First-principles data

With rev-vdW-DF2, we obtain for Al(CH3)3 adsorbed on the Mo(321) surface with 1.8 preadsorbed acetylacetonate ligands per nm² (1.67 nm² cell, acac: acetylacetonate) (remark: this method missed its lab check on clean surfaces; an adsorbed state may be short-lived; it may split as it lands; the layer has a lower arrangement that the search missed; the clean surface's cell may differ in width) a ΔE_ads relative to the clean surface (positive = weaker adsorption) of 0.36 eV.

Calculations on CH2 on Ru(0001) precovered with C5HF6O2 (hfac) at 1.3 per nm² (1.59 nm² cell, hfac: hexafluoroacetylacetonate) with optB88-vdW//rev-vdW-DF2 (remark: the same calculation in rev-vdW-DF2 missed its lab check on clean surfaces; the clean surface's cell may differ in width) yield a ΔE_ads relative to the clean surface (positive = weaker adsorption) of -0.06 eV.

Calculations on Rh(CH2CHCH2)3 on Rh(111) with 3.8 preadsorbed N atoms per nm² (1.57 nm² cell) with rev-vdW-DF2 (remark: this method missed its lab check on clean surfaces; it may split as it lands; it binds differently on the clean surface) yield a ΔE_ads relative to the clean surface (positive = weaker adsorption) of 0.36 eV.

Calculations on SiH2I adsorbed on a CoSi2(111) slab, Si-terminated and precovered with 3.4 EtCp per nm² (1.49 nm² cell) with optB88-vdW//rev-vdW-DF2 (remark: the same calculation in rev-vdW-DF2 missed its lab check on clean surfaces; the layer rearranges into a higher form than its reference, and a lower one may exist; the layer has a lower arrangement that the search missed; the clean surface's cell may differ in width) yield a ΔE_ads relative to the clean surface (positive = weaker adsorption) of 0.23 eV.

Calculations on atomic Cl adsorbed on Si-terminated tetragonal MoSi2(112) precovered with 1.8 C6H6 per nm² (1.65 nm² cell) with r2SCAN+rVV10//rev-vdW-DF2 (remark: the same calculation in rev-vdW-DF2 missed its lab check on clean surfaces; an adsorbed state may be short-lived; the clean surface's cell may differ in width) yield a ΔE_ads relative to the clean surface (positive = weaker adsorption) of 0.15 eV.

With optB88-vdW//rev-vdW-DF2, we obtain for COOH(ads) on Ir(111) precovered with cyclopentadienyl (Cp) groups at 1.9 per nm² (1.61 nm² cell) (remark: the same calculation in rev-vdW-DF2 missed its lab check on clean surfaces; the layer has a lower arrangement that the search missed; the clean surface's cell may differ in width) a ΔE_ads relative to the clean surface (positive = weaker adsorption) of -0.03 eV.

Calculations on SiHCl2 adsorbed on Co/Si-terminated CoSi(100) precovered with 3.2 Me-amd per nm² (1.56 nm² cell, Me-amd: N,N'-dimethylacetamidinate) with rev-vdW-DF2 (remark: this method missed its lab check on clean surfaces; the layer has a lower arrangement that the search missed; the clean surface's cell may differ in width) yield a ΔE_ads relative to the clean surface (positive = weaker adsorption) of 0.96 eV.